DFT results

Compound & Space group & System & Functional & Remark & Result \\
\hline
V2N & P-31m & dissolved Ag, rich limits set by the pure elements or spontaneous vacancies, ignoring other compounds & PBEsol on r²SCAN geometries & the same calculation in r2SCAN missed its lab check & equilibrium activation energy of diffusion by V vacancies, from its most stable site (V-rich) 5.30 eV; equilibrium activation energy of diffusion by V vacancies, from its most stable site (N-rich) 3.61 eV \\
sinoite (disilicon dinitride oxide) & - & substitutional F on the O site, total magnetic moment 1 μB for q = 0 and 0 μB for q = -1, metastable configuration at q = -1 & HSE06 & one charge is never the lowest (negative U); such barriers missed their lab check, and real ones can be far lower & classical capture barrier from the configuration-coordinate curves (electron capture at charge 0) 0.06 eV; Marcus capture barrier (electron capture at charge 0) 0.06 eV; Marcus capture barrier (hole capture at charge -1) 1.71 eV \\
hafnium zirconate (HfZrO$_{4}$) & Pc & substitutional Mg on the Hf site neighboring substitutional La on the Hf site, polar orthorhombic phase, Hf and Zr in alternate (001) planes, charge 0, spin 1/2, about C1 symmetry, nucleus: La with 8 O at 2.20 to 2.98 Å, part of the defect, 4.46 Å from the atom with the most spin & DD-PBE0 on HSE06 geometries & a lower, rearranged state exists; the isotropic part lacks core polarization & isotropic ¹³⁹La hyperfine coupling a 0.23 MHz; axial ¹³⁹La hyperfine coupling b (A∥ = a + 2b) 0.50 MHz \\
reaction Ru(chd)(CO)3* → Ru(cyclo[CH2CHCHCHCHCH])(CO)3* + H* on Al-terminated RuAl(100) precovered with 16.1 H per nm² & - & 1.61 nm² cell, chd: 1,3-cyclohexadiene & rev-vdW-DF2 & this method missed its lab check on clean surfaces' barriers & activation barrier from the adsorbed reactant 1.21 eV \\